Meep, on r2SCAN with the gap of HSE06 gives RuGaAl (Fdd2) (gap: HSE06, wavelength: 430, period: 100, width: 30, height: 150) a WGP extinction ratio at 430 nm of 31.3 dB and a transmission of the wire grid at 430 nm of 71 %.